DFT results

dissociative ionization of gaseous Cr(C6H6)(CO)3 by electron impact to give Cr(C6H6)(CO)2 + CO⁺ + 2 e⁻ was studied in B2GP-PLYP-D3(BJ)//ωB97X-D3(BJ) (remark: not checked against measurements; the double hybrid and the other functionals disagree; a ground state's spin is unsure; spin-contaminated), where its thermodynamic energy threshold E_thr at 0 K equals 17.63 eV.